Task: estimate the hybrid DFT (HSE06) result for a (0 1 0)-oriented CuAlSSe surface (space group Cc, No. 9) (7.6 Å film).
Answer: computed band gap 2.90 eV

Task: estimate the hybrid DFT (HSE06) result for a (11-20)-oriented Ti4InSiC2 surface (space group P-6m2, No. 187) (7.7 Å film).
Answer: computed band gap 0.00 eV

Q: What does DFT (r2SCAN) give for ZrTa2MoC3 (space group Cm, No. 8)?
A: The computed band gap is 0.00 eV.

Q: What does hybrid DFT (HSE06) give for W8Cr (space group I4/mmm, No. 139)?
A: The computed band gap is 0.00 eV.

Q: What does DFT (r2SCAN) give for a (11-20)-oriented rubidium hydrosulfide surface (space group R3m, No. 160) (12.9 Å film)?
A: The computed band gap is 3.52 eV.

Task: estimate the PBEsol+DMFT result for RbCo2Se2 (space group I4/mmm, No. 139).
Answer: computed band gap 0.00 eV

Q: What does hybrid DFT (HSE06) give for a (0 0 1)-oriented Ag3Sn4 surface (space group C2/m, No. 12) (11.1 Å film)?
A: The computed band gap is 0.00 eV.

Task: estimate the MS1 result for NbAu8 (space group I4/mmm, No. 139).
Answer: computed band gap 0.00 eV

Q: What does DFT (LDA) give for Pb2CdSeTe2 (space group C2/m)?
A: The computed band gap is 0.17 eV.

Task: estimate the TM result for YNbAsO (space group P4/nmm, No. 129).
Answer: computed band gap 0.00 eV

Q: What does PBEsol+D3(BJ) give for a two-dimensional crystal of InSbSe (space group Cm, No. 8) (1 layer)?
A: The computed band gap is 1.32 eV.

Q: What does hybrid DFT (HSE06) give for a (1 1 0)-oriented CrTiZrN3 surface (space group I4mm, No. 107) (8.7 Å film)?
A: The computed band gap is 0.00 eV.